Calculated properties

When polar orthorhombic (Pca21) Hf0.5Zr0.5O2 ((001) film at -3% biaxial strain, one quasi-random Hf16Zr16O64 cell, lowest unconstrained path found for polarization reversal in 32 formula units) is calculated with r2SCAN (remark: not checked against measurements; the path passes a structure below both polar states), the barrier height for polarization switching is 25.9 meV per formula unit.

When a Ti atom (bonded to 2 C at 2.02 Å, 1 O at 2.05 Å and 2 Al at 2.83 to 2.91 Å; bonded to the added O; 2.2 Å into the electrode from the electrode's outer plane) at interstitial O (4.1 Å into the electrode from the electrode's outer plane) in a stack of monoclinic HfO₂(001) sandwiched between Ti₃AlC(001) electrodes is calculated with PBEsol ΔSCF on r2SCAN geometries (remark: atoms' shifts narrowly missed their lab check; one small model of the interface; the stack's own moments are left out), the change in the same atom's Ti 2p binding energy on introducing the defect is 0.27 eV, the Ti 2p core-level shift in the initial-state approximation, with respect to the same atom in the absence of the defect is 0.23 eV and the contribution of final-state screening to the titanium 2p XPS shift compared with the same atom without the defect is 0.04 eV.

We ran B3LYP-D4/C-PCM on the aqueous cleavage of the Si-O bond of Si(CH3)2(OH)-OSiH3 (a cluster model of a low-k organosilicate) by water (helped by H3PO4) (3 further explicit waters, etchant at 1 mol/L, associative path) (remark: this method missed its lab check) and found that its ΔG(lower → upper point) at T = 25 °C using the barrier-determining pair from ωB97M-V is 100.1 kJ/mol.

When Si2Cl6 adsorbed on bare amorphous InGaZnO4 (coverage 0.86 per nm², reacted: split into Si2Cl5 (on O and Zn) and Cl (on Ga), 1 Si-Cl bond opened) is calculated with ωB97M-V//r2SCAN+rVV10 (remark: not checked against measurements; one small patch, and a learned potential made the glass; other products may be lower), the adsorption energy of the reacted state relative to the gas-phase molecule (negative if exothermic) is -3.45 eV.

When the reaction Hf(NMe2)4 → Hf(NMe2)3* + NMe2* (Hf(NMe2)4 = tetrakis(dimethylamido)hafnium) at a full inhibitor layer of thiophene (bound by thiophene → C4H4S*; 2.7 per nm²) on bare tungsten(110) (1.48 nm² cell) is calculated with rev-vdW-DF2//r2SCAN+rVV10 (remark: not checked against measurements), the ETS relative to the separated reactants is 0.77 eV, the barrier height measured from the adsorbed state is 1.62 eV and the ΔETS, inhibited minus uninhibited surface, each at its best site is 3.77 eV.

When a pair made of a H interstitial defect and Sn at a substitutional site in diamond cubic Si in Fd-3m, cubic (charge 0, spin 1/2, about C3v symmetry, nucleus: Si with 4 Si at 2.34 to 2.37 Å and 1 H at 2.49 Å, 5.85 Å from the atom with the most spin, mean of 3 alike) is calculated with DD-PBE0 on HSE06 geometries (remark: this charge is never the stable one; sensitive to the k-mesh), the atomic spin population (Voronoi partitioning) is 0.021 electrons.

We ran B2GP-PLYP-D3(BJ)//ωB97X-D3(BJ) on the gas-phase dissociative electron attachment e⁻ + GaF3(PMe3) → GaF3⁻ + PMe3 (remark: not checked against measurements) and found that its thermochemical reaction threshold ΔE(0 K) is -0.05 eV.

When the reaction O-H* + AlMe2(OiPr) → O-AlMe(OiPr)* + CH4 (AlMe2(OiPr) = isopropoxodimethylaluminium) at a full inhibitor layer of acetic acid (bound by AcOH + OH* → C2H3O2* + H2O; 3.4 per nm²), less one molecule per cell, on amorphous SiO2 with 4.1 OH per nm² (1.45 nm² cell) is calculated with r2SCAN+rVV10 (remark: not checked against measurements; one patch of a glass that a learned potential made; the slab has a lower form), the ETS relative to the separated reactants is -0.58 eV, the barrier height measured from the adsorbed state is 0.86 eV, the ΔETS, inhibited minus uninhibited surface, each at its best site is 0.63 eV, the reaction energy before product desorption, relative to the separated reactants is -2.30 eV and the energy of the separated products relative to the separated reactants is -2.65 eV.